With ωB97M-V/SMD//B3LYP-D4, we obtain for the aqueous cleavage of the Si-O bond of Si(OH)-O at a corner of the cage Si4O6, whose other corners bear H (a cluster model of SiO2) by F⁻ (3 further explicit waters, etchant at 1 mol/L, associative path) (remark: this method missed its lab check) a gas-phase electronic contribution to the activation free energy at 25 °C of -117.5 kJ/mol, an implicit solvation contribution to the free energy barrier at 25 °C of 75.8 kJ/mol, a vibrational zero-point term in the activation Gibbs energy at T = 25 °C of 12.2 kJ/mol, a finite-temperature enthalpy correction to the Gibbs free energy barrier (without ZPVE) at 25 °C of -3.0 kJ/mol and an entropic barrier −TΔS‡ at 25 °C of 63.8 kJ/mol.
With ωB97M-V/SMD//B3LYP-D4, we obtain for Si–Br bond cleavage in SiH3-Br by H2O in aqueous solution (3 additional explicit water molecules, pure water, associative mechanism) (remark: this method missed its lab check; rough, as its top isn't a saddle) a gas-phase electronic contribution to the activation free energy at 25 °C of -8.7 kJ/mol, an implicit solvation contribution to the free energy barrier at 25 °C of -3.9 kJ/mol, a vibrational zero-point term in the activation Gibbs energy at T = 25 °C of 2.9 kJ/mol, a finite-temperature enthalpy correction to the Gibbs free energy barrier (without ZPVE) at 25 °C of 5.2 kJ/mol and an entropic barrier −TΔS‡ at 25 °C of 25.8 kJ/mol.
With ωB97M-V/SMD//B3LYP-D4, we obtain for the reaction of the HF2⁻ anion with GeH(SiH3)F–SiH3 (model compound for SiGe) that cleaves the Ge–Si linkage in water (associative pathway, 3 additional explicit waters, etchant concentration 1 mol/L) (remark: this method missed its lab check; rough, as its top isn't a saddle; ωB97M-V's barriers for Ge and SiGe are far above those from measured etch rates) a gas-phase electronic contribution to the activation free energy at 25 °C of 73.3 kJ/mol, an implicit solvation contribution to the free energy barrier at 25 °C of 21.3 kJ/mol, a vibrational zero-point term in the activation Gibbs energy at T = 25 °C of -1.3 kJ/mol, a finite-temperature enthalpy correction to the Gibbs free energy barrier (without ZPVE) at 25 °C of 3.1 kJ/mol and an entropic barrier −TΔS‡ at 25 °C of 46.5 kJ/mol.
Calculations on the aqueous cleavage of the Si-C bond of SiF-CH2 at a corner of the cage Si4(CH2)6, whose other corners bear H (a cluster model of SiC) by F⁻ (associative pathway, 3 additional explicit waters, etchant concentration 1 mol/L) with ωB97M-V/SMD//B3LYP-D4 (remark: this method missed its lab check) yield a gas-phase electronic contribution to the activation free energy at 25 °C of 20.2 kJ/mol, an implicit solvation contribution to the free energy barrier at 25 °C of 91.2 kJ/mol, a vibrational zero-point term in the activation Gibbs energy at T = 25 °C of -1.4 kJ/mol, a finite-temperature enthalpy correction to the Gibbs free energy barrier (without ZPVE) at 25 °C of 0.2 kJ/mol and an entropic barrier −TΔS‡ at 25 °C of 54.4 kJ/mol.